r2SCAN meta-GGA gives tetragonal CaIrLa2Sr (P4/mmm, tetragonal) a nearest-neighbour La–Ir distance of 2.82 Å, a nearest-neighbour Ca–Ir distance of 2.98 Å and a nearest-neighbour Sr–Ca distance of 3.99 Å. r2SCAN meta-GGA predicts that Pd2AsSe (P21/c) has a nearest-neighbour Pd–As distance of 2.49 Å and a nearest-neighbour Pd–Se distance of 2.53 Å. r2SCAN+U+rVV10 predicts that C2H6MnO6S (Fddd) has a nearest-neighbour H–O distance of 0.98 Å, a nearest-neighbour H–C distance of 1.09 Å, a nearest-neighbour O–S distance of 1.48 Å and a nearest-neighbour Mn–O distance of 2.16 Å. r2SCAN+rVV10 predicts that K3Ac3SnS8 (R-3m) has a nearest-neighbour Sn–S distance of 2.64 Å, a nearest-neighbour Ac–S distance of 2.95 Å and a nearest-neighbour K–S distance of 3.22 Å. r2SCAN+rVV10 predicts that Sn5SbTe4 (I4/m) has a nearest-neighbour Sn–Sb distance of 3.05 Å and a nearest-neighbour Sn–Te distance of 3.12 Å. r2SCAN+U predicts that rhombohedral LaMn3O12Ra4 (R-3m, rhombohedral) has a nearest-neighbour Mn–O distance of 1.83 Å, a nearest-neighbour La–O distance of 2.34 Å and a nearest-neighbour Ra–O distance of 2.93 Å. r2SCAN+rVV10 gives monoclinic Br6Ge2RbTl (C2/c, monoclinic) a nearest-neighbour Ge–Br distance of 2.47 Å, a nearest-neighbour Tl–Br distance of 3.25 Å and a nearest-neighbour Rb–Br distance of 3.39 Å. r2SCAN+rVV10 predicts that trigonal BiFS (P3m1, trigonal) has a nearest-neighbour Bi–F distance of 2.42 Å and a nearest-neighbour Bi–S distance of 2.75 Å.